DFT results

interstitial hydrogen near the Si₄O₅N₂/Si(001) heterointerface, Δz = 1.3 Å into Si from interface 1, 1 Si bonded in the +1 state, 1 Si in the -1 state
functional: HISS
remark: one site in one model; one charge is only metastable; includes a wider rearrangement of the stack; a lower state of another sort isn't counted; its depth differs with its charge; the same calculation in HSE06 missed its lab check
+1/0 CTL with respect to the VBM of Si: 1.57 eV

reaction Ni(CH2CHCH)* → Ni* + CH2CHCH* on Ni-terminated δ-Ni2Si(100) (axes b < a < c)
functional: RPBE//rev-vdW-DF2
remark: this method puts whole depositions too far uphill
ΔE of reaction with adsorbates at infinite separation: 0.03 eV

gas-phase protonolysis TS for Al(CH₃)₃ + HN(CH₃)₂ → Al(N(CH₃)₂)(CH₃)₂ + CH₄, singlet PES
functional: ωB97X-D3(BJ)
magnitude of the imaginary vibrational frequency: 1488 1/cm
internuclear distance R(Al–H) of the additional bond between the two reactant fragments: 1.80 angstrom
Mayer bond order (MBO) of the additional Al–H bond linking the reactants: 0.18
sum of Hirshfeld atomic charges Σq over the fragment from reactant 1: -0.03 e

Pca2₁ Hf₀.₅Zr₀.₅O₂ with 6.25% Zn on cation sites, compensated by vacancies on 3.12% of O sites, cell relaxed to zero stress, single Hf₁₅Zr₁₅Zn₂O₆₂ SQS, all units switched together through Pbcm, oxygen penetrating the cation planes
functional: DFT-PBEsol
remark: not checked against measurements
switching barrier E_b: 157.5 meV per formula unit
energy of the switched state relative to the initial state, with the dopant sites unchanged: 22.7 meV per formula unit
spontaneous polarization P_s (half the switched charge along c): 69.1 μC/cm2

Al(N(CH3)2)Br2 adsorbed on Al/Sc-terminated Al3Sc(111)
functional: r2SCAN+rVV10//rev-vdW-DF2
remark: the same calculation in rev-vdW-DF2 missed its lab check
adsorption energy, with more negative values meaning stronger binding: -2.16 eV
E_form (ref. Al(s), HBr(g), CH₄(g), NH₃(g), H₂(g)): -2.53 eV

SiGe (F-43m) at a substitutional Sb doping level of 3.7×10²⁰ cm⁻³ (Ge-site dopant fraction x = 1.56%), ordered-alloy model without spin-orbit coupling, periodic arrangement of neutral dopant atoms, undoped bulk r2SCAN cell dimensions
functional: DFT-r2SCAN
remark: not checked against measurements
shift of the valence band maximum on doping, referenced to the host atomic cores: -0.022 eV
band-unfolding weight of the VBM state: 100 %
Sb contribution to the valence band maximum: 1.1 %
ΔE_C on doping (host-core aligned): -0.033 eV
fraction of spectral weight preserved at the conduction band edge: 99 %
antimony character of the conduction band edge: 2.6 %

Ge(100)-(2×1), with one H on each dimer atom, band of the antisymmetric C-H stretch of CH3 bonded to C (6 modes per cell) at the reacting site after the step Ge-H* + Hf(NEtMe)4 → Ge-Hf(NEtMe)3* + HNEtMe, 1.3 nm² cell
functional: r2SCAN+rVV10
remark: the product may have lower forms
harmonic frequency ω of the band's lowest-frequency mode: 3090 1/cm
upper end of the band's harmonic frequency range: 3109 1/cm
harmonic vibrational frequency for an electric field normal to the surface: 3101 1/cm
ω_harm (E ∥ surface): 3095 1/cm

p(2×1)-O/Mo(110) (0.5 ML, threefold hollow), O atom (in C5H7O2; bonded to C, and to 3 Mo of the surface; one of 2 alike) of reacted acetylacetone (enol) (split into C5H7O2 (on Mo) and H (on Mo)), coverage = 0.89/nm2
functional: RPBE ΔSCF on r2SCAN+rVV10 geometries
remark: its lab check passed, but had no case like this; other products may be lower
O 1s binding energy (referenced to the Fermi level, calibrated to one measured line): 532.24 eV

electron-impact ion-pair formation from gas-phase Pt(CO)₃(PH₃) producing Pt(CO)₃⁻ and PH₃⁺
functional: B2GP-PLYP-D3(BJ)//ωB97X-D3(BJ)
remark: not checked against measurements
thermochemical threshold at 0 K: 9.18 eV

MeOH adsorbed on α-cristobalite SiO2(101) with 2.4 OSiMe3 and 2.4 OH per nm², molecular adsorption, coverage 0.61 nm⁻²
functional: RPBE-D3//r2SCAN+rVV10
remark: not checked against measurements; one of several forms of this termination
E_ad (negative values indicate attraction to the surface): -0.64 eV

gas-phase dissociative ionization e⁻ + ZnH(SiMe3) → Zn(SiMe3)⁺ + H + 2 e⁻
functional: ωB97M-V//ωB97X-D3(BJ)
remark: not checked against measurements
thermochemical threshold at 0 K: 9.10 eV

the reaction cyclo[CCCHCHCCHCHCH]* → CCHCHCHCCHCHC* on Rh(111)
functional: r2SCAN+rVV10//rev-vdW-DF2
remark: the same calculation in rev-vdW-DF2 missed its lab check; the slab's lower magnetic state isn't used
energy barrier for the surface reaction from the adsorbed initial state: 0.96 eV